Compound, System, Theory, Remark, "Energy of the transition state less that on the clean surface, both relative to the gas [eV]"
Rh(CH2CHCH2)3* → Rh(CH2CHCH2)2* + CH2CHCH2* on Rh(111) precovered with 12.7 H atoms/nm², in-plane cell area 1.57 nm², r²SCAN+rVV10//rev-vdW-DF2, the same calculation in rev-vdW-DF2 missed its lab check on clean surfaces' barriers; the clean surface was searched harder than the layer; DFT didn't follow the whole path; the slab's lower magnetic state isn't used; the clean surface's value is doubtful, -0.04
reaction Ru(acac)2(CO)2* → Ru(CH3C(O)CHC(CH2)O)(acac)(CO)2* + H* on Ru(0001) precovered with 12.6 Si per nm², "1.59 nm² cell, acac: acetylacetonate", optB88-vdW//rev-vdW-DF2, "the same calculation in rev-vdW-DF2 missed its lab check on clean surfaces' barriers; the layer has a lower arrangement that the search missed; the barrier may be far too high, as the path may not begin at the reactant's lowest pose; the surface itself rearranges; the layer rearranges into a lower form than its reference; the search may have missed a lower arrangement of the layer; only an estimate, as no saddle converged; it binds differently on the clean surface", 2.42
cleavage of adsorbed SiBr into coadsorbed Br and Si on an Mo(110) surface with a preexisting Si coverage of 14.3 nm⁻², in-plane cell area 1.12 nm², rev-vdW-DF2, "this method missed its lab check on clean surfaces' barriers; the surface itself rearranges; a lower path, on which other bonds change too, may exist; the clean surface's value is doubtful", 1.68
the reaction Ir(MeCp)(chd)* + O* → Ir(cyclo[CH2CHCHCHCHCH])(MeCp)* + OH* on Ir(111) precovered with 5.0 O per nm², "1.61 nm² cell, chd: 1,3-cyclohexadiene", r²SCAN+rVV10//rev-vdW-DF2, the same calculation in rev-vdW-DF2 missed its lab check on clean surfaces' barriers; the clean surface's cell may differ in width, -0.09
reaction AlCl* → Al* + Cl* on Al/Ni-terminated NiAl(110) precovered with 10.7 O per nm², in-plane cell area 0.94 nm², RPBE//rev-vdW-DF2, "the surface itself rearranges; only an estimate, as no saddle converged; the clean surface's value is doubtful; the top lies below the separated reactants or products", -1.66
reaction AlH3(N(CH3)3)* → AlH2(N(CH3)3)* + H* on Al-terminated θ-CuAl2(001) precovered with 1.1 dmap per nm², "1.83 nm² cell, dmap: 1-dimethylamino-2-propoxide", rev-vdW-DF2, this method missed its lab check on clean surfaces' barriers; the surface itself rearranges; the clean surface's cell may differ in width, 0.04